DFT results

Task: estimate the harmonic transition-state theory on optB88-vdW//rev-vdW-DF2 result for *RuO₄ → *RuO₃ + *O on NH*-precovered Ru(0001), 7.9 NH* nm⁻² (lateral cell area: 1.02 nm²) (remark: the same calculation in rev-vdW-DF2 missed its lab check on clean surfaces' barriers; the layer rearranges into a higher form than its reference, and a lower one may exist; an adsorbed state may be short-lived; may be too fast, as any rise to the separated fragments isn't counted).
Answer: log10 k_fwd (s⁻¹) at 200 °C 13.0, log10 k_fwd (s⁻¹) at 300 °C 13.1 and log10 k_fwd (s⁻¹) at 400 °C 13.1

Q: What does harmonic transition-state theory on RPBE//rev-vdW-DF2 give for the step in which adsorbed CH₂CHCH₂ and adsorbed O react to give adsorbed CH₂CCH₂ and adsorbed OH on Mo(111)?
A: The common logarithm of the rate constant of the forward reaction in s⁻¹ per site, at 200 °C and unit coverages is 1.4, the common logarithm of the rate constant of the forward reaction in s⁻¹ per site, at 300 °C and unit coverages is 3.3, the common logarithm of the rate constant of the forward reaction in s⁻¹ per site, at 400 °C and unit coverages is 4.8 and the lg(k_rev/s⁻¹) at 300 °C, site-normalised, unit coverages is 6.2.

Task: estimate the harmonic transition-state theory on RPBE//rev-vdW-DF2 result for the reaction CHCHCHC* → CCHCHC* + H* on Rh(111).
Answer: log10 k_fwd (s⁻¹) at 200 °C 10.4, log10 k_fwd (s⁻¹) at 300 °C 10.9, log10 k_fwd (s⁻¹) at 400 °C 11.3 and lg(k_rev/s⁻¹) at 300 °C, site-normalised, unit coverages 8.1